{"formula": "a-InGaZnO4 (cooling rate 270 K/ps)", "case": "O atom (bonded to 3 In and 1 Zn at 2.04 to 2.23 Å), sample 6, generated by quenching, no defect introduced", "xc": "DFT (r2SCAN)", "remark": "such values missed their lab check; a learned potential made the glass", "¹⁷O C_Q [MHz]": -3.60, "electric field gradient asymmetry parameter": 0.64}
{"formula": "amorphous oxide with a metal composition of In:Ga:Zn = 10:1:1", "case": "O atom (bonded to 4 In at 2.16 to 2.29 Å), sample 1, generated by quenching, no defect introduced", "xc": "DFT (r2SCAN)", "remark": "such values missed their lab check; a learned potential made the glass", "¹⁷O C_Q [MHz]": -1.70, "electric field gradient asymmetry parameter": 0.40}
{"formula": "amorphous In-Ga-Zn oxide (In:Ga:Zn = 4:2:3)", "case": "O atom (bonded to 1 Ga and 2 Zn at 1.83 to 1.99 Å), defect-free, quenched sample 2", "xc": "DFT (r2SCAN)", "remark": "such values missed their lab check; a learned potential made the glass", "¹⁷O C_Q [MHz]": 4.68, "electric field gradient asymmetry parameter": 0.45}
{"formula": "a-In-Zn-O (cation ratio In:Zn = 1:3)", "case": "O atom (neighbours Zn at 1.88 Å (which has 4 O), Zn at 2.02 Å (5 O), Zn at 2.06 Å (4 O), In at 2.32 Å (4 O); 3.4 Å from the defect) at an O vacancy (charge 0; the missing O was bonded to 1 In and 3 Zn; nearest metals Zn at 1.7 Å, In at 1.9 Å, Zn at 1.9 Å, Zn at 2.2 Å and Zn at 3.0 Å)", "xc": "DFT (r2SCAN)", "remark": "such values missed their lab check; a learned potential made the glass; it may ionize in a larger cell", "¹⁷O C_Q [MHz]": -2.83, "electric field gradient asymmetry parameter": 0.54}
{"formula": "amorphous oxide with a metal composition of In:Ga:Zn = 2:2:1", "case": "O atom (bonded to 2 Ga and 1 Zn; 3.81 Å from the defect) at interstitial H (charge +1; as a hydroxyl; nearest metals Ga at 2.4 Å, In at 2.5 Å, Zn at 2.8 Å, Ga at 2.9 Å and In at 3.4 Å)", "xc": "DFT (r2SCAN)", "remark": "such values missed their lab check; a learned potential made the glass", "¹⁷O C_Q [MHz]": 5.04, "electric field gradient asymmetry parameter": 0.56}